Calculated properties

aqueous conversion of [Co(C4H3O6)(H2O)3]⁻ (octahedral, quartet, ligand bound by 1 alcohol O, 1 alcohol OH and 1 carboxyl O, protonated at coordinated alcohol O) to [Co(C4H4O6)(OH)(H2O)4]⁻ (octahedral, quartet, ligand bound by 1 carboxyl O, protonated at alcohol O ×2), balanced by liquid water; ligand, in any protonation state: L-tartrate | ωB97M-V/SMD//B3LYP-D4 with 12 explicit outer waters and a learned potential's vibrations (remark: not checked against measurements; unsure by about 10 kJ/mol) | standard Gibbs energy change (ΔG°, 25 °C): 3.0 kJ/mol
aqueous conversion of [Al(C6H16NO3)(OH)(H2O)4]³⁺ (octahedral, singlet, ligand bound by 1 alcohol OH, protonated at alcohol O ×2, amine N and coordinated alcohol O) to [Al(C6H15NO3)(H2O)5]³⁺ (octahedral, singlet, ligand bound by 1 alcohol O, protonated at alcohol O ×2 and amine N), balanced by liquid water; ligand, in any protonation state: triethanolamine | ωB97M-V/SMD//B3LYP-D4 with no outer waters (remark: not checked against measurements) | standard Gibbs energy change (ΔG°, 25 °C): 15.8 kJ/mol
aqueous conversion of [Fe(C2HO4)(H2O)5]²⁺ (octahedral, sextet, ligand bound by 1 carboxyl O, protonated at carboxyl O) to [Fe(C2HO4)(H2O)4]²⁺ (octahedral, sextet, ligand bound by 2 carboxyl O, protonated at carboxyl O), balanced by liquid water; ligand, in any protonation state: oxalate | LC-ωPBE-D3(BJ)/SMD//B3LYP-D4 with no outer waters (remark: not checked against measurements) | standard Gibbs energy change (ΔG°, 25 °C): -9.9 kJ/mol
aqueous conversion of [TaO(C2H4NO2)(OH)2(H2O)] (distorted octahedral, singlet, ligand bound by 1 amine N and 1 carboxyl O) to [Ta(C2H5NO2)(OH)5] (octahedral, singlet, ligand bound by 1 carboxyl O, protonated at amine N), balanced by liquid water; ligand, in any protonation state: glycinate | LC-ωPBE-D3(BJ)/SMD//B3LYP-D4 with no outer waters (remark: not checked against measurements) | standard Gibbs energy change (ΔG°, 25 °C): 12.2 kJ/mol
aqueous conversion of [NbO(C2H4NO2)(OH)2(H2O)] (distorted octahedral, singlet, ligand bound by 1 amine N and 1 carboxyl O) to [NbO(C2H5NO2)(OH)3(H2O)] (octahedral, singlet, ligand bound by 1 carboxyl O, protonated at amine N), balanced by liquid water; ligand, in any protonation state: glycinate | LC-ωPBE-D3(BJ)/SMD//B3LYP-D4 with no outer waters (remark: not checked against measurements) | standard Gibbs energy change (ΔG°, 25 °C): 27.7 kJ/mol
the aqueous conversion of [TiF5(H2O)]⁻ (octahedral, singlet) to [TiF5]⁻ (trigonal bipyramidal, singlet), balanced by liquid water | r²SCAN-D4/SMD//B3LYP-D4 with no outer waters (remark: not checked against measurements) | standard Gibbs energy change (ΔG°, 25 °C): 12.2 kJ/mol
aqueous conversion of [Cd(C2H3O2)(H2O)6]⁺ (pentagonal bipyramidal, singlet, ligand bound by 1 carboxyl O) to [Cd(C2H3O2)(H2O)4]⁺ (octahedral, singlet, ligand bound by 2 carboxyl O), balanced by liquid water; ligand, in any protonation state: acetate | LC-ωPBE-D3(BJ)/SMD//B3LYP-D4 with no outer waters (remark: not checked against measurements) | standard Gibbs energy change (ΔG°, 25 °C): -27.4 kJ/mol
aqueous conversion of [Y(C6H5O7)(H2O)5] (dodecahedral, singlet, ligand bound by 1 alcohol OH and 2 carboxyl O, protonated at coordinated alcohol O) to [Y(C6H5O7)(H2O)6] (capped square antiprismatic, singlet, ligand bound by 1 alcohol OH and 2 carboxyl O, protonated at coordinated alcohol O), balanced by liquid water; ligand, in any protonation state: citrate | ωB97M-V/SMD//B3LYP-D4 with no outer waters (remark: not checked against measurements) | standard Gibbs energy change (ΔG°, 25 °C): 15.0 kJ/mol
aqueous conversion of [Mg(C2O4)(H2O)4] (octahedral, singlet, ligand bound by 2 carboxyl O) to [Mg(C2O4)(H2O)3] (trigonal bipyramidal, singlet, ligand bound by 2 carboxyl O), balanced by liquid water; ligand, in any protonation state: oxalate | PBE0-D3(BJ)/SMD//B3LYP-D4 with no outer waters (remark: not checked against measurements) | standard Gibbs energy change (ΔG°, 25 °C): 10.0 kJ/mol
aqueous conversion of [Cu(C7H6N2)(H2O)2]⁺ (T-shaped, singlet, ligand bound by 1 ring N, protonated at ring N) to [Cu(C7H6N2)(H2O)3]⁺ (seesaw, singlet, ligand bound by 1 ring N, protonated at ring N), balanced by liquid water; ligand, in any protonation state: benzimidazole | ωB97M-V/SMD//B3LYP-D4 with 12 explicit outer waters and a learned potential's vibrations (remark: not checked against measurements; unsure by about 10 kJ/mol) | standard Gibbs energy change (ΔG°, 25 °C): 4.0 kJ/mol
aqueous conversion of [Hf(HPO4)(OH)2(H2O)3] (pentagonal bipyramidal, singlet, ligand bound by 2 phosphoryl O, protonated at phosphoryl O) to [Hf(H2PO4)(OH)3(H2O)2] (octahedral, singlet, ligand bound by 1 phosphoryl O, protonated at phosphoryl O ×2), balanced by liquid water; ligand, in any protonation state: phosphate | ωB97M-V/SMD//B3LYP-D4 with no outer waters (remark: not checked against measurements) | standard Gibbs energy change (ΔG°, 25 °C): 1.1 kJ/mol
the aqueous conversion of [Ge(C3H3O4)(OH)3(H2O)] (trigonal bipyramidal, singlet, ligand bound by 1 carboxyl O, protonated at carboxyl O) to [Ge(C3H3O4)(OH)3] (tetrahedral, singlet, ligand bound by 1 carboxyl O, protonated at carboxyl O), balanced by liquid water; ligand, in any protonation state: malonate | ωB97M-V/SMD//B3LYP-D4 with 12 explicit outer waters and a learned potential's vibrations (remark: not checked against measurements; unsure by about 10 kJ/mol) | standard Gibbs energy change (ΔG°, 25 °C): 26.0 kJ/mol
aqueous conversion of [MoCl3(OH)2(H2O)]⁻ (octahedral, triplet) to [MoOCl3(H2O)]⁻ (square pyramidal, singlet), equation balanced using liquid H2O | ωB97M-V/SMD//B3LYP-D4 with no outer waters (remark: not checked against measurements) | standard Gibbs energy change (ΔG°, 25 °C): 8.2 kJ/mol
aqueous conversion of [BiCl(H2O)7]²⁺ (dodecahedral, singlet) to [BiCl(H2O)5]²⁺ (pentagonal pyramidal, singlet), equation balanced using liquid H2O | LC-ωPBE-D3(BJ)/SMD//B3LYP-D4 with no outer waters (remark: not checked against measurements) | standard Gibbs energy change (ΔG°, 25 °C): 3.5 kJ/mol
aqueous conversion of [Ni(C2H3O3)(H2O)4]⁺ (octahedral, triplet, ligand bound by 1 alcohol OH and 1 carboxyl O, protonated at coordinated alcohol O) to [Ni(C2H3O3)(H2O)5]⁺ (octahedral, triplet, ligand bound by 1 carboxyl O, protonated at alcohol O), balanced by liquid water; ligand, in any protonation state: glycolate | PBE0-D3(BJ)/SMD//B3LYP-D4 with no outer waters (remark: not checked against measurements) | standard Gibbs energy change (ΔG°, 25 °C): -0.8 kJ/mol
the aqueous conversion of [Ba(H2PO4)(H2O)8]⁺ (tricapped trigonal prismatic, singlet, ligand bound by 1 phosphoryl O, protonated at phosphoryl O ×2) to [Ba(H2PO4)(H2O)8]⁺ (tricapped trigonal prismatic, singlet, ligand bound by 1 phosphoryl OH, protonated at coordinated phosphoryl O and phosphoryl O), ligand, in any protonation state: phosphate | LC-ωPBE-D3(BJ)/SMD//B3LYP-D4 with no outer waters (remark: not checked against measurements) | standard Gibbs energy change (ΔG°, 25 °C): -3.9 kJ/mol
aqueous conversion of [Sn(SO4)(OH)2(H2O)3] (octahedral, singlet, ligand bound by 1 sulfuryl O) to [Sn(SO4)(OH)2(H2O)2] (octahedral, singlet, ligand bound by 2 sulfuryl O), balanced by liquid water; ligand, in any protonation state: sulfate | ωB97M-V/SMD//B3LYP-D4 with no outer waters (remark: not checked against measurements) | standard Gibbs energy change (ΔG°, 25 °C): 10.9 kJ/mol
aqueous conversion of [CrF3(H2O)]⁻ (square planar, quintet) to [CrF3(H2O)2]⁻ (square pyramidal, quintet), equation balanced using liquid H2O | PBE0-D3(BJ)/SMD//B3LYP-D4 with no outer waters (remark: not checked against measurements) | standard Gibbs energy change (ΔG°, 25 °C): 9.2 kJ/mol
aqueous conversion of [Fe(C6H4O2)(H2O)4] (octahedral, quintet, ligand bound by 2 phenolic O) to [Fe(C6H5O2)(OH)(H2O)2] (trigonal bipyramidal, quintet, ligand bound by 1 phenolic O and 1 phenolic OH, protonated at coordinated phenolic O), balanced by liquid water; ligand, in any protonation state: catecholate | PBE0-D3(BJ)/SMD//B3LYP-D4 with no outer waters (remark: not checked against measurements) | standard Gibbs energy change (ΔG°, 25 °C): 4.7 kJ/mol
aqueous conversion of [WO2(H2PO4)(OH)(H2O)2] (distorted octahedral, singlet, ligand bound by 1 phosphoryl O, protonated at phosphoryl O ×2) to [WO(H2PO4)(OH)3(H2O)] (octahedral, singlet, ligand bound by 1 phosphoryl O, protonated at phosphoryl O ×2), balanced by liquid water; ligand, in any protonation state: phosphate | r²SCAN-D4/SMD//B3LYP-D4 with no outer waters (remark: not checked against measurements) | standard Gibbs energy change (ΔG°, 25 °C): 1.3 kJ/mol
aqueous conversion of [Ga(C6H5O7)(H2O)3] (octahedral, singlet, ligand bound by 1 alcohol O and 2 carboxyl O, protonated at carboxyl O) to [Ga(C6H6O7)(OH)(H2O)] (trigonal bipyramidal, singlet, ligand bound by 1 alcohol OH and 2 carboxyl O, protonated at carboxyl O and coordinated alcohol O), balanced by liquid water; ligand, in any protonation state: citrate | r²SCAN-D4/SMD//B3LYP-D4 with no outer waters (remark: not checked against measurements) | standard Gibbs energy change (ΔG°, 25 °C): 27.2 kJ/mol
aqueous conversion of [In(C2H3O2)(OH)(H2O)4]⁺ (octahedral, singlet, ligand bound by 1 carboxyl O) to [In(C2H3O2)(OH)(H2O)4]⁺ (pentagonal bipyramidal, singlet, ligand bound by 2 carboxyl O), ligand, in any protonation state: acetate | r²SCAN-D4/SMD//B3LYP-D4 with no outer waters (remark: not checked against measurements) | standard Gibbs energy change (ΔG°, 25 °C): 3.8 kJ/mol
aqueous conversion of [Ba(NH3)(H2O)8]²⁺ (capped square antiprismatic, singlet) to [Ba(NH3)(H2O)7]²⁺ (dodecahedral, singlet), equation balanced using liquid H2O | ωB97M-V/SMD//B3LYP-D4 with 12 explicit outer waters and a learned potential's vibrations (remark: not checked against measurements; unsure by about 10 kJ/mol) | standard Gibbs energy change (ΔG°, 25 °C): 3.0 kJ/mol
aqueous conversion of [TiO(C4H2O4)(H2O)3] (distorted octahedral, singlet, ligand bound by 2 carboxyl O) to [TiO(C4H3O4)(OH)(H2O)3] (octahedral, singlet, ligand bound by 1 carboxyl O, protonated at carboxyl O), balanced by liquid water; ligand, in any protonation state: maleate | PBE0-D3(BJ)/SMD//B3LYP-D4 with no outer waters (remark: not checked against measurements) | standard Gibbs energy change (ΔG°, 25 °C): 8.1 kJ/mol
aqueous conversion of [Cu(SO4)(H2O)5] (octahedral, doublet, ligand bound by 1 sulfuryl O) to [Cu(SO4)(H2O)4] (square pyramidal, doublet, ligand bound by 1 sulfuryl O), balanced by liquid water; ligand, in any protonation state: sulfate | ωB97M-V/SMD//B3LYP-D4 with 12 explicit outer waters and a learned potential's vibrations (remark: not checked against measurements; unsure by about 10 kJ/mol) | standard Gibbs energy change (ΔG°, 25 °C): 8.0 kJ/mol
the aqueous conversion of C2H7O7P2⁻ (singlet, closed by a hydrogen bond from an acidic OH to another of its oxygens, protonated at alcohol O and phosphoryl O ×3) to C2H7O7P2⁻ (singlet, protonated at alcohol O and phosphoryl O ×3), ligand, in any protonation state: 1-hydroxyethane-1,1-diphosphonate | r²SCAN-D4/SMD//B3LYP-D4 with no outer waters (remark: not checked against measurements) | standard Gibbs energy change (ΔG°, 25 °C): 25.8 kJ/mol
aqueous conversion of [In(HP2O7)(OH)(H2O)3]⁻ (octahedral, singlet, ligand bound by 2 phosphoryl O, protonated at phosphoryl O) to [In(HP2O7)(OH)(H2O)2]⁻ (trigonal bipyramidal, singlet, ligand bound by 2 phosphoryl O, protonated at phosphoryl O), balanced by liquid water; ligand, in any protonation state: pyrophosphate | LC-ωPBE-D3(BJ)/SMD//B3LYP-D4 with no outer waters (remark: not checked against measurements) | standard Gibbs energy change (ΔG°, 25 °C): 12.1 kJ/mol
aqueous conversion of [Zn(C4H4O6)(H2O)5] (octahedral, singlet, ligand bound by 1 carboxyl O, protonated at alcohol O ×2) to [Zn(C4H4O6)(H2O)3] (octahedral, singlet, ligand bound by 1 alcohol OH and 2 carboxyl O, protonated at alcohol O and coordinated alcohol O), balanced by liquid water; ligand, in any protonation state: L-tartrate | LC-ωPBE-D3(BJ)/SMD//B3LYP-D4 with no outer waters (remark: not checked against measurements) | standard Gibbs energy change (ΔG°, 25 °C): -15.6 kJ/mol
aqueous conversion of [Ce(C3H2O4)(OH)(H2O)6] (dodecahedral, doublet, ligand bound by 1 carboxyl O) to [Ce(C3H2O4)(OH)(H2O)3] (octahedral, doublet, ligand bound by 2 carboxyl O), balanced by liquid water; ligand, in any protonation state: malonate | r²SCAN-D4/SMD//B3LYP-D4 with no outer waters (remark: not checked against measurements; Ce's f orbital was held fixed, which can move it by several kJ/mol) | standard Gibbs energy change (ΔG°, 25 °C): -5.4 kJ/mol
aqueous conversion of [NiF(OH)(H2O)4] (octahedral, triplet) to [NiF(OH)(H2O)3] (square pyramidal, triplet), equation balanced using liquid H2O | PBE0-D3(BJ)/SMD//B3LYP-D4 with no outer waters (remark: not checked against measurements) | standard Gibbs energy change (ΔG°, 25 °C): 6.4 kJ/mol
aqueous conversion of [BiF4(H2O)]⁻ (square pyramidal, singlet) to [BiF4(H2O)3]⁻ (capped trigonal prismatic, singlet), equation balanced using liquid H2O | ωB97M-V/SMD//B3LYP-D4 with 12 explicit outer waters and a learned potential's vibrations (remark: not checked against measurements; unsure by about 10 kJ/mol) | standard Gibbs energy change (ΔG°, 25 °C): 11.0 kJ/mol
aqueous conversion of [Fe(C6H4N3)(H2O)5]⁺ (octahedral, quintet, ligand bound by 1 ring N) to [Fe(C6H4N3)(H2O)4]⁺ (trigonal bipyramidal, quintet, ligand bound by 1 ring N), balanced by liquid water; ligand, in any protonation state: benzotriazole | ωB97M-V/SMD//B3LYP-D4 with no outer waters (remark: not checked against measurements) | standard Gibbs energy change (ΔG°, 25 °C): 6.1 kJ/mol